Simulation summary

We ran r2SCAN+rVV10 on melt-quenched amorphous germanium-antimony-selenium (8 at.% Ge, 35 at.% Sb and 57 at.% Se) (remark: a learned potential made the glass) and found that its density is 5.105 g/cm³, its Young's modulus is 20.4 GPa, its mean coordination is 2.58, its mean bond length is 2.602 Å and its formation energy is -0.169 eV/atom.
When melt-quenched amorphous silicon-antimony-tellurium-selenium (50 at.% Si, 11 at.% Sb, 20 at.% Te and 19 at.% Se) is calculated with r2SCAN+rVV10 (remark: a learned potential made the glass), the density is 3.893 g/cm³, the Young's modulus is 33.8 GPa, the mean coordination is 3.12, the mean bond length is 2.451 Å and the formation energy is -0.0285 eV/atom.
We ran r2SCAN+rVV10 on melt-quenched amorphous indium-germanium-tellurium-selenium (18 at.% In, 5 at.% Ge, 54 at.% Te and 23 at.% Se) (remark: a learned potential made the glass) and found that its density is 5.577 g/cm³, its Young's modulus is 21.6 GPa, its mean coordination is 2.92, its mean bond length is 2.753 Å and its formation energy is -0.174 eV/atom.
We ran r2SCAN+rVV10 on melt-quenched amorphous Si-Al-Na-O (cation ratio Si:Al:Na = 59:31:10) (remark: a learned potential made the glass) and found that its density is 2.411 g/cm³, its Young's modulus is 73.2 GPa, its mean coordination of the cations is 4.17, its mean bond length is 1.768 Å and its formation energy is -2.99 eV/atom.